DFT results

Formula, Space group, Case, Functional, Remark, Result, observed
AcFeO3, Pm-3m, -, r2SCAN meta-GGA, -, net magnetic moment μ 0.00 μB/atom, -
Na2Pb2(SO4)3, I213, -, r2SCAN meta-GGA, -, formation enthalpy -1.70 eV atom⁻¹, -
SrNd2O4, Cmcm, -, GGA-PBEsol, 4f moments left out, net magnetic moment μ 0.00 μB/atom, -
ZnBe2S3 (11-20) surface, P61, -, r2SCAN meta-GGA, -, surface energy γ 0.57 J/m2, -
Pd3B, P21/c, spin-unpolarized, r2SCAN meta-GGA, -, density 10.29 g/cc; cohesive energy (E_coh) 4.87 eV atom⁻¹; DOS(E_F) 0.326 per eV per atom, Pd3B (Pnma): density = 10.925 g/cm³ (X-ray)
Ga2AlSe2S2, P-3m1, -, HSE06 hybrid DFT, -, computed band-gap energy 2.36 eV, -
FeTaO4 (100) surface, I41md, -, r2SCAN meta-GGA, -, surface energy γ 0.83 J/m2, -
Ni3PtN (111) surface, Pm-3m, -, r2SCAN meta-GGA, "on (111), with the saddle 0.03 eV below the gas", energy barrier for dissociating gaseous H2O on the surface (r²SCAN) 0.00 eV, -